Task: estimate the r2SCANh result for rutile iron(II) fluoride (P4$_2$/mnm, No. 136).
Answer: energy of formation -2.60 eV per atom
In the lab, FeF2 (P42/mnm) shows a formation enthalpy of -703 kJ/mol, or -2.43 eV/atom (298 K).

Task: estimate the HSEsol result for rock-salt RbI (Fm-3m).
Answer: energy of formation -1.63 eV per atom
When it is measured, the formation enthalpy is -334 kJ/mol (cubic, 298 K).

Q: What does LAK give for scheelite-type lead tungstate?
A: The energy of formation is -2.23 eV per atom.
Experiment gives it a formation enthalpy of -1121.3 kJ/mol (tetragonal, 298 K).

Q: What does vdW-DF2 give for K$_3$GdF$_6$ (P2$_1$/c, No. 14)?
A: The energy of formation is -3.60 eV per atom.

Task: estimate the PBEsol result for Na$_7$Co$_2$O$_6$ (C2/c, No. 15).
Answer: energy of formation -1.25 eV per atom

Task: estimate the HSEsol result for Cu2O(SO4) (C2/m).
Answer: energy of formation -1.15 eV per atom
Measurements on it find a formation enthalpy of -223.8 kcal/mol (single crystal, 298 K).

Task: estimate the PBE0 result for Th$_3$Si$_2$ (P4/mbm, No. 127).
Answer: energy of formation -0.79 eV per atom
Experiment gives Th3Si2 (P4/mbm) a formation enthalpy of -284.9 kJ/mol (tetragonal, 298 K).

Q: What does vdW-DF-cx give for PbFeO(BO$_3$) (Pnma, No. 62)?
A: The energy of formation is -1.72 eV per atom.